Computed values

- Sr3MgAl8 (R3m): DFT-r2SCAN mean Bader basin volume V_Bader of Sr 19.1 Å3, mean Bader basin volume V_Bader of Mg 9.1 Å3, mean Bader basin volume V_Bader of Al 25.2 Å3
- Y2WRu5B2 (P4/mbm): DFT-r2SCAN ω_p 3.40 eV, RMS Fermi velocity 3.50 ×10⁵ m/s, ρλ 16.5 ×10⁻¹⁶ Ω m², minimum plasma energy ħω_p 2.79 eV, maximum Drude plasma frequency 4.37 eV, resistivity–mean free path product along the best axis 10.2 ×10⁻¹⁶ Ω m²
- Ba5Sb8S17 (C2/c): DFT-r2SCAN band gap E_g neglecting spin-orbit coupling (r2SCAN) 1.92 eV
- K2Mo9S11 (R-3c): DFT-r2SCAN elastic tensor component C11 57.5 GPa, elastic tensor component C12 45.2 GPa, elastic tensor component C13 38.9 GPa, elastic tensor component C33 132 GPa, elastic tensor component C44 30.5 GPa, elastic tensor component C14 -7.4 GPa
- Sr8As5S (I-4): r2SCAN+rVV10 (remark: metallic, and in good metals electrons carry most of the heat) ratio of bulk modulus to shear modulus 1.74, longitudinal sound velocity 4.05 km/s, S-wave velocity V_S 2.31 km/s, average sound velocity 2.57 km/s, Debye temperature 248 K, κ_min 0.51 W/(m·K)
- MgHfZrCu (P4mm): DFT-r2SCAN real relative permittivity (n² − k²) at 633 nm -4.4, imaginary permittivity ε″ at 633 nm 26
- C16H14INO (P21): DFT-HSE06 calculated direct gap E_g^dir 4.17 eV, calculated band gap in the presence of spin-orbit coupling 4.13 eV, calculated SOC-corrected minimum direct gap 4.15 eV
- KSr3Br7 (C2/m): r2SCAN+rVV10 shifted to the HSE06 gap lowest photon energy with direct absorption coefficient α_dir ≥ 1 μm⁻¹ 5.41 eV, calculated absorption onset relative to the band gap 0.35 eV, lowest photon energy with direct absorption coefficient α_dir ≥ 10 μm⁻¹ 6.24 eV, α at 589 nm (direct transitions only) 0.00 per μm, theoretical maximum power conversion efficiency of a 0.5 μm thick solar cell from direct absorption 0.0 %
- MgAgGa (Pmma): DFT-r2SCAN ω_p 7.37 eV, RMS Fermi velocity 11.3 ×10⁵ m/s, ρλ 10.8 ×10⁻¹⁶ Ω m², minimum plasma energy ħω_p 6.19 eV, maximum Drude plasma frequency 7.91 eV, resistivity–mean free path product along the best axis 9.67 ×10⁻¹⁶ Ω m²
- MgCuAu6 (P4/mmm): DFT-r2SCAN λ at the reflectance dip 510 nm, R at the reflectance dip 42 %
- NpO2 (Fm-3m): r2SCAN+U net spin moment 1.0 μB per atom
- ThRh4B4 (P4_2/nmc): DFT-r2SCAN ε″ (interband, 0.5 eV) 58, ε″ (interband, 0.75 eV) 54, ε″ (interband, 1 eV) 33, ε″ (interband, 1.25 eV) 27, ε″ (interband, 1.5 eV) 23, ε″ (interband, 2 eV) 17
- EuHI (P4/nmm): r2SCAN+rVV10 depth of the other spin channel's band edge below the valence band maximum 2.30 eV, opposite-spin conduction band edge above the CBM 0.44 eV
- FeNi2Ir (P4/mmm): DFT-r2SCAN real relative permittivity (n² − k²) at 633 nm -7.2, imaginary permittivity ε″ at 633 nm 36
- Li2Ga2GeS6 (Fdd2): DFT-r2SCAN electron effective mass m_e* along the c direction 1.3 m0, effective electron mass in the a direction 1.9 m0, b-axis electron effective mass 2.3 m0
- Ba4GdPt3O12 (C2/m): DFT-r2SCAN ρλ product along the least favorable axis 174 ×10⁻¹⁶ Ω m², current spin polarization 94 %